According to r²SCAN+rVV10//rev-vdW-DF2, cyclo-CCHCH(O)CHCH adsorbed on W(110) (remark: the same calculation in rev-vdW-DF2 missed its lab check; some starts fell apart, so it may be short-lived) has a formation energy (against H2O(g), CH4(g) and H2(g)) of 4.17 eV. At the ωB97M-V/C-PCM//B3LYP-D4 level, Hf-N bond breaking by aqueous HCl etchant on surface-oxidized Hf nitride (surface cluster model Hf(OH)₃-NHHf(OH)₃) (3 further explicit waters, etchant at 1 mol/L, its parts already together, a path on which the metal first binds the new group) (remark: this method missed its lab check; the metal has fewer neighbors than in many solids, so may react far more easily than its film; the metal may hold too few waters; ωB97M-V's barriers on metals are below measured ones; forms with a further bridge, which can be much lower, were left out) shows a Gibbs energy barrier at 25 °C (largest rise from the reactants or any minimum reached first) of 76.4 kJ/mol and a log10 of the Eyring rate per bond in s⁻¹ (25 °C, 1 mol/L of preassociated etchant) of -0.6. According to G0W0@r²SCAN + r²SCAN relaxation energies, phosphorus on the nitrogen site in sinoite (disilicon dinitride oxide) (remark: the host's gap may be too narrow; the carriers probably lie mostly on the host's atoms; not converged with the cell's size; not checked against measurements) has a transition level above valence band (+1/0) of 1.12 eV and a transition level above valence band (0/-2) of 6.50 eV. At the rev-vdW-DF2//r²SCAN+rVV10 level, the reaction HfCp(NMe2)3 → Hf(C5H5)(NMe2)2* + NMe2* (HfCp(NMe2)3 = (cyclopentadienyl)tris(dimethylamido)hafnium) at a full inhibitor layer of butanethiol (bound by BuSH → C4H9S* + ½ H2; 5.7 per nm²), less one molecule per cell, on bare Ru(0001) (1.57 nm² cell) (remark: not checked against measurements; from a constrained structure, not a true saddle) shows a transition-state energy (relative to the separated reactants) of 4.98 eV, an activation barrier (from the adsorbed state) of 5.58 eV and a shift of the transition-state energy by the inhibitor (inhibited less uninhibited surface, each at its best site) of 6.76 eV.